Simulation summary

When a 2D form of monoclinic AgGaP₂S₆ in C2 (layer count 1) is calculated with LDA, the conduction band minimum below the vacuum level is 4.6 eV.

When the (010) surface of RbC in Pnma (7.0 Å film) is calculated with PBEsol, the conduction band minimum below the vacuum level is 0.8 eV.

When trigonal YbAl₂Ge₂(0001) surface in P-3m1 (film 6.7 angstroms in thickness) is calculated with HSE12s+SOC (remark: doubtful), the conduction band minimum below the vacuum level is 3.9 eV.

We ran r2SCAN+D3(BJ) on the (010) surface of Na5Cl4Br in C2/m (8.0 Å film) and found that its conduction band minimum below the vacuum level is 1.6 eV.

When orthorhombic Ga₂Al₃PAs₄(100) surface in Imm2 (film 8.0 angstroms in thickness) is calculated with r2SCAN, the conduction band minimum below the vacuum level is 4.1 eV.

When a thin film exposing the (100) face of AgAlO₂ (about 11 Å thick, with copper in place of the outermost silver) is calculated with PBEsol, the conduction band minimum below the vacuum level is 4.3 eV.

When a neutral vacant O site (Va_O) (next to 1 Mg and 2 Si) in a sheet of MgSnSi₂O₆ (calculated in a cell of 30 atoms) is calculated with r2SCAN (remark: doubtful), the conduction band minimum below the vacuum level is 0.7 eV.

We ran N12-SX on the (10-10) surface of KScSe2 in P-3m1 (13.6 Å film) and found that its conduction band minimum below the vacuum level is 2.7 eV.